## orthorhombic BiS2Y4 [No. 63]
r2SCAN+rVV10 results
PDOS(EF) of yttrium 4d orbitals per eV per atom of Y: 0.47
PDOS(EF) of bismuth 6s orbitals per eV per atom of Bi: 0.003
PDOS(EF) of bismuth 6p orbitals per eV per atom of Bi: 0.040
PDOS(EF) of sulfur 3p orbitals per eV per atom of S: 0.035

## tetragonal AgCuZn6 [No. 123]
r2SCAN results
PDOS(EF) of copper 3d orbitals per eV per atom of Cu: 0.049
PDOS(EF) of silver 4d orbitals per eV per atom of Ag: 0.026
PDOS(EF) of zinc 3d orbitals per eV per atom of Zn: 0.004

## tetragonal CaInLa2 [No. 123]
r2SCAN results
PDOS(EF) of calcium 3d orbitals per eV per atom of Ca: 0.33
PDOS(EF) of lanthanum 5d orbitals per eV per atom of La: 1.22
PDOS(EF) of lanthanum 4f orbitals per eV per atom of La: 0.079
PDOS(EF) of indium 5s orbitals per eV per atom of In: 0.006
PDOS(EF) of indium 5p orbitals per eV per atom of In: 0.32

## monoclinic Co4FeNi8 [No. 12]
r2SCAN results
PDOS(EF) of iron 3d orbitals per eV per atom of Fe: 0.34
PDOS(EF) of cobalt 3d orbitals per eV per atom of Co: 0.94
PDOS(EF) of nickel 3d orbitals per eV per atom of Ni: 0.68

## tetragonal Ga10Ru3Yb2 [No. 127]
r2SCAN results
PDOS(EF) of ytterbium 5d orbitals per eV per atom of Yb: 0.35
PDOS(EF) of ytterbium 4f orbitals per eV per atom of Yb: 2.66
PDOS(EF) of ruthenium 4d orbitals per eV per atom of Ru: 0.71
PDOS(EF) of gallium 4s orbitals per eV per atom of Ga: 0.024
PDOS(EF) of gallium 4p orbitals per eV per atom of Ga: 0.22

## orthorhombic B2MnNi5O10 [No. 26]
r2SCAN+U results
PDOS(EF) of nickel 3d orbitals per eV per atom of Ni: 0.15
PDOS(EF) of manganese 3d orbitals per eV per atom of Mn: 0.52
PDOS(EF) of boron 2p orbitals per eV per atom of B: 0.005
PDOS(EF) of oxygen 2p orbitals per eV per atom of O: 0.20

## hexagonal Co5Zn [No. 189]
r2SCAN results
PDOS(EF) of cobalt 3d orbitals per eV per atom of Co: 0.60
PDOS(EF) of zinc 3d orbitals per eV per atom of Zn: 0.022

## tetragonal CFeNiSc2 [No. 123]
r2SCAN results
PDOS(EF) of scandium 3d orbitals per eV per atom of Sc: 0.59
PDOS(EF) of iron 3d orbitals per eV per atom of Fe: 0.66
PDOS(EF) of nickel 3d orbitals per eV per atom of Ni: 0.58
PDOS(EF) of carbon 2p orbitals per eV per atom of C: 0.17